The As_Si–F_O center in α-quartz silica (charge -1, spin 1/2, about C1 symmetry, nucleus: O with 2 Si at 1.60 to 1.61 Å, 3.45 Å from the atom with the most spin) was studied in HSE06 (remark: this charge is never the stable one), where its p-projected spin magnetization within the atom's PAW sphere equals 0.003 electrons. The V_Al defect in aluminum nitride (charge 0, spin 3/2, about C3v symmetry, nucleus: N with 3 Al at 1.86 Å, 3.36 Å from the atom with the most spin) was studied in HSE06, where its p-projected spin magnetization within the atom's PAW sphere equals 0.363 electrons. The O_i defect in monoclinic hafnium oxide (charge -1, spin 1/2, about C1 symmetry, nucleus: O with 1 O at 2.03 Å and 3 Hf at 2.08 to 2.20 Å, 2.03 Å from the atom with the most spin) was studied in HSE06 (remark: this charge is never the stable one), where its p-projected spin magnetization within the atom's PAW sphere equals 0.329 electrons. In on Zn's site next to a vacancy of Zn in wurtzite ZnO [P63mc] (charge +1, spin 1, about Cs symmetry, nucleus: O with 3 Zn at 1.91 to 1.94 Å, 3.56 Å from the atom with the most spin) was studied in HSE06, where its p-projected spin magnetization within the atom's PAW sphere equals 0.021 electrons. Within HSE06, the B_Si–B_Si center in beta-silicon nitride (charge -1, spin 1/2, about Cs symmetry, nucleus: N with 1 B at 1.59 Å and 2 Si at 1.73 Å, 2.65 Å from the atom with the most spin, mean of 2 alike) is found to have a p-projected spin magnetization within the atom's PAW sphere of 0.013 electrons. The Cl_O–H_i center in α-alumina (charge +1, spin 1/2, about C1 symmetry, nucleus: O with 4 Al at 1.84 to 1.98 Å and 1 H at 2.01 Å, 2.01 Å from the atom with the most spin) was studied in HSE06 (remark: this charge is never the stable one), where its p-projected spin magnetization within the atom's PAW sphere equals 0.041 electrons. Within HSE06, Co on Ga's site in InGaZnO4 [P2/m] (Ga and Zn ordered in rows, charge 0, spin 2, about Cs symmetry, nucleus: O with 1 Co at 1.91 Å, 2 Zn at 1.98 Å and 1 Ga at 2.10 Å, 1.91 Å from the atom with the most spin) is found to have a p-projected spin magnetization within the atom's PAW sphere of 0.135 electrons. The V_Zr defect in monoclinic zirconia [P21/c] (charge -1, spin 1/2, about C1 symmetry, nucleus: O with 1 O at 1.31 Å and 1 Zr at 2.75 Å, part of the defect and with the most spin) was studied in HSE06 (remark: the state is in doubt), where its p-projected spin magnetization within the atom's PAW sphere equals 0.528 electrons. Within HSE06, the Al_Ga–N_i center in gallium nitride (charge +2, spin 1/2, about C1 symmetry, nucleus: N with 1 N at 1.18 Å and 1 Al at 1.91 Å, part of the defect and with the most spin) is found to have a p-projected spin magnetization within the atom's PAW sphere of 0.363 electrons. The V_O–V_O center in ordered Hf0.5Zr0.5O2 [Pc] (polar orthorhombic phase, Hf and Zr in alternate (001) planes, charge +1, spin 1/2, on the O site with 1 Hf and 2 Zr at a mean 2.11 Å and the O site with 2 Hf and 2 Zr at a mean 2.19 Å, about C1 symmetry, nucleus: O with 2 Zr at 2.14 to 2.15 Å and 2 Hf at 2.15 to 2.29 Å, 2.14 Å from the atom with the most spin) was studied in HSE06, where its p-projected spin magnetization within the atom's PAW sphere equals 0.008 electrons. The Mg_In–V_In center in bixbyite indium oxide [Ia-3] (charge 0, spin 1, on the In site with 6 O at a mean 2.18 Å and the In site with 6 O at a mean 2.19 Å, about C1 symmetry, nucleus: O with 3 In at 2.07 to 2.15 Å, 2.82 Å from the atom with the most spin) was studied in HSE06, where its p-projected spin magnetization within the atom's PAW sphere equals 0.025 electrons. Within HSE06, the Mg_Ga–V_O center in β-gallium oxide [C2/m] (charge 0, spin 1/2, on the O site with 3 Ga at a mean 1.91 Å and the Ga site with 6 O at a mean 2.00 Å, about C1 symmetry, nucleus: O with 3 Ga at 1.84 to 1.95 Å, 1.85 Å from the atom with the most spin) (remark: this charge is never the stable one) is found to have a p-projected spin magnetization within the atom's PAW sphere of 0.049 electrons. The Al_Ti–V_O center in rutile (titanium dioxide) (charge +2, spin 1/2, about C1 symmetry, nucleus: Ti with 6 O at 1.80 to 2.20 Å, 2.2 Å from the atom with the most spin) was studied in HSE06, where its p-projected spin magnetization within the atom's PAW sphere equals -0.002 electrons and its d-orbital spin population in the atom's PAW sphere equals -0.010 electrons. The Ti_Si defect in sinoite (disilicon dinitride oxide) (charge -2, spin 1, about C1 symmetry, nucleus: N with 2 Si at 1.64 Å and 1 Ti at 2.08 Å, 2.08 Å from the atom with the most spin) was studied in HSE06 (remark: this charge is never the stable one; the ground state is unsure), where its p-projected spin magnetization within the atom's PAW sphere equals -0.004 electrons. Within HSE06, the P_Si defect in hafnium silicate [I41/amd] (charge 0, spin 1/2, about C2 symmetry, nucleus: O with 1 Si at 1.63 Å and 2 Hf at 2.12 to 2.26 Å, 3.31 Å from the atom with the most spin, mean of 2 alike) (remark: this charge is never the stable one) is found to have a p-projected spin magnetization within the atom's PAW sphere of 0.003 electrons.